{"formula": "CoCu", "sg": "R-3m", "case": "(0001) facet, 16.4 Å slab", "xc": "DFT-r2SCAN", "average nearest-neighbor distance ⟨d_NN⟩ [angstrom]": 2.450, "slab thickness between the outermost nuclei [angstrom]": 14.35, "shortest nearest-neighbor distance [angstrom]": 2.410}
{"formula": "AgIn5", "case": "thin film exposing the (110) face, about 9 Å thick, with gallium in place of the outermost indium", "xc": "DFT-PBEsol", "average nearest-neighbor distance ⟨d_NN⟩ [angstrom]": 2.801, "height difference Δz between the highest and lowest atoms [angstrom]": 7.810, "distance from a substituent to the closest unsubstituted atom of the slab [angstrom]": 2.747}
{"formula": "HgZnSeTe", "sg": "Pmn21", "case": "(010) facet, 8.7 Å slab", "xc": "DFT-r2SCAN", "average nearest-neighbor distance ⟨d_NN⟩ [angstrom]": 2.573, "slab thickness between the outermost nuclei [angstrom]": 6.801, "shortest nearest-neighbor distance [angstrom]": 2.530}
{"formula": "MgPb2SSe2", "sg": "Imm2", "case": "(100) surface, 10.2 Å film", "xc": "DFT-r2SCAN", "average nearest-neighbor distance ⟨d_NN⟩ [angstrom]": 2.733, "slab thickness between the outermost nuclei [angstrom]": 8.463, "shortest nearest-neighbor distance [angstrom]": 2.436}
{"formula": "Mn8N", "sg": "Fm-3m", "case": "(111) facet, 16.5 Å slab", "xc": "DFT-PBEsol", "remark": "doubtful", "average nearest-neighbor distance ⟨d_NN⟩ [angstrom]": 2.006, "slab thickness between the outermost nuclei [angstrom]": 14.44, "shortest nearest-neighbor distance [angstrom]": 1.853}
{"formula": "NiGe (nickel germanide)", "sg": "P4/nmm", "case": "(001) facet, 14.4 Å slab", "xc": "DFT-r2SCAN", "average nearest-neighbor distance ⟨d_NN⟩ [angstrom]": 2.346, "slab thickness between the outermost nuclei [angstrom]": 12.80, "shortest nearest-neighbor distance [angstrom]": 2.313}
{"formula": "Pt8Ga", "sg": "I4/mmm", "case": "(110) surface, 11.7 Å film", "xc": "DFT-r2SCAN", "average nearest-neighbor distance ⟨d_NN⟩ [angstrom]": 2.695, "slab thickness between the outermost nuclei [angstrom]": 9.625, "shortest nearest-neighbor distance [angstrom]": 2.644}
{"formula": "Mn2FeGe", "case": "(110) film, about 8 Å thick, with V for the outermost Mn", "xc": "DFT-PBEsol", "average nearest-neighbor distance ⟨d_NN⟩ [angstrom]": 2.387, "height difference Δz between the highest and lowest atoms [angstrom]": 6.543, "distance from a substituent to the closest unsubstituted atom of the slab [angstrom]": 2.353}
{"formula": "Ti6In2N", "sg": "Fm-3m", "case": "(111) facet, 19.1 Å slab", "xc": "DFT-r2SCAN", "average nearest-neighbor distance ⟨d_NN⟩ [angstrom]": 2.283, "slab thickness between the outermost nuclei [angstrom]": 17.50, "shortest nearest-neighbor distance [angstrom]": 2.044}
{"formula": "Au3Ag2In4", "sg": "P3m1", "case": "(11-20) facet, 9.0 Å slab", "xc": "DFT-r2SCAN", "average nearest-neighbor distance ⟨d_NN⟩ [angstrom]": 2.764, "slab thickness between the outermost nuclei [angstrom]": 7.379, "shortest nearest-neighbor distance [angstrom]": 2.721}
{"formula": "SrHg2In2", "sg": "I4/mmm", "case": "(100) surface, 4.6 Å film", "xc": "DFT-r2SCAN", "average nearest-neighbor distance ⟨d_NN⟩ [angstrom]": 3.035, "slab thickness between the outermost nuclei [angstrom]": 3.039, "shortest nearest-neighbor distance [angstrom]": 2.948}
{"formula": "RhIn2", "sg": "I4/mcm", "case": "(101) facet, 8.6 Å slab", "xc": "DFT-PBEsol", "remark": "doubtful: the cells may differ in a second way, such as a distortion that only some of them made, so their differences needn't come from the stated change", "average nearest-neighbor distance ⟨d_NN⟩ [angstrom]": 2.653, "slab thickness between the outermost nuclei [angstrom]": 7.104, "shortest nearest-neighbor distance [angstrom]": 2.621}